formula & space group & expt. & functional & remark & ΔH$_{f}$ [eV atom⁻¹] \\
\hline
SnSiGe$_{3}$O$_{9}$ & C2 & - & r²SCAN & - & -1.91 \\
Sn$_{2}$SrSb$_{2}$ & R$\bar{3}$m & - & PET-OMat-S (machine-learned potential) & - & -0.36 \\
RhCuNa$_{2}$Cl$_{6}$ & R3 & - & PET-OMat-S+D3(BJ) (machine-learned potential) & doubtful: it relaxed to a cell whose proportions differ from the given one's by over 8% & -1.28 \\
Zn$_{3}$PdN & Pm$\bar{3}$m & - & GGA-PBEsol & - & 0.14 \\
Au$_{3}$Cr & Pm$\bar{3}$m & - & GGA-PBEsol & - & 0.11 \\
Zn$_{5}$Cd$_{2}$O$_{7}$ & R3m & - & vdW-DF-cx & doubtful: it includes the strain energy of another functional's geometry & -1.43 \\
PtZrS$_{2}$Se$_{2}$ & P3m1 & - & MS2 & doubtful: it includes the strain energy of another functional's geometry & -0.94 \\
ordered Ge$_{0.375}$Si$_{0.625}$ & R3m & - & MACE-MPA-0 (machine-learned potential) & - & 0.02 \\
rhombohedral ZnK2GeCl6 & R3, No. 146 & - & PET-OMat-S (machine-learned potential) & - & -1.55 \\
ordered PbSe$_{0.5}$S$_{0.5}$ & C2/m & - & HSE & - & -0.58 \\
MnHgBeTe$_{3}$ & Imm2 & - & MACE-MPA-0 (machine-learned potential) & not the ground state & -0.17 \\
Zn$_{3}$HgSeTe$_{3}$ & P3m1 & - & GGA-PBEsol & - & -0.35 \\
IrNaS$_{2}$ & R3m & - & PET-OMat-S (machine-learned potential) & - & -0.68 \\
InAuPd$_{4}$ & C2/m & - & r²SCAN & - & -0.36 \\
Cd$_{4}$Mg$_{2}$S$_{3}$Se$_{3}$ & P2/m & - & SevenNet-0 (machine-learned potential) & - & -0.74 \\
Sn$_{2}$Ru$_{3}$Si & Cmmm & - & SevenNet-l3i5 (machine-learned potential) & doubtful: it relaxed to a cell whose proportions differ from the given one's by over 8% & -0.17 \\
ZnCuMg & I4mm & - & PET-OMAD-S (machine-learned potential) & - & -0.10 \\
Al$_{2}$CoTi & P4/mmm & - & TM & - & -0.50 \\
TiMoSiGe & Pmm2 & - & OFR2 & - & -0.27 \\
AlCuScLi & F$\bar{4}$3m & - & r²SCAN & - & -0.40 \\
Nb$_{5}$TaZrHfS$_{12}$ & P1 & - & r²SCAN & - & -1.33 \\
Ga$_{2}$Cu$_{2}$CaBa & P$\bar{3}$m1 & - & HSE & doubtful: it includes the strain energy of another functional's geometry & -0.26 \\
Li6H5F & C2/m & - & GGA-PBEsol & - & -0.86 \\
Mo$_{2}$BC & Amm2 & - & WC & - & 0.01 \\
HfCaO$_{3}$ & R$\bar{3}$ & HfCaO3 (Pnma): formation enthalpy = -425.1 kcal/mol (298 K) & MACE-MPA-0 (machine-learned potential) & - & -3.54 \\
Ti2B & R3m & - & LDA & doubtful: it includes the strain energy of another functional's geometry & -0.49 \\
ordered TiS$_{1.5}$Se$_{0.5}$ & Pm & - & rVV10 & - & -1.36 \\
InTi$_{5}$ & P4/mmm & - & r²SCAN & - & -0.06 \\
Ga2Al2P3Sb & P3m1 & - & r²SCAN & - & -0.48 \\
ZnNiYSi$_{2}$ & I$\bar{4}$m2 & - & MACE-MPA-0 (machine-learned potential) & - & -0.66 \\
CoNiO3 & R-3 & - & GGA-PBEsol & - & -1.00 \\
Hf3PdAg2 & P4/mmm & - & LDA & doubtful: it includes the strain energy of another functional's geometry & -0.17 \\